An In atom (bonded to 5 O; 3.22 Å from the defect) at an O vacancy holding one H (charge -1; as H on metal; the missing O was bonded to 2 In and 1 Ga; nearest metals Zn at 1.5 Å, In at 1.9 Å, Zn at 2.1 Å, Zn at 2.6 Å and Ga at 3.0 Å) in amorphous InGaZnO4 generated with a cooling rate of 270 K/ps was studied in LAK on r2SCAN geometries (remark: such values missed their lab check, which had only other elements; a learned potential made the glass; metals trap two of the electrons, and in HSE06 such forms are almost never as stable as charge +1; includes a lasting rearrangement of the glass), where its nuclear quadrupole interaction constant C_Q(¹¹⁵In) equals 171 MHz.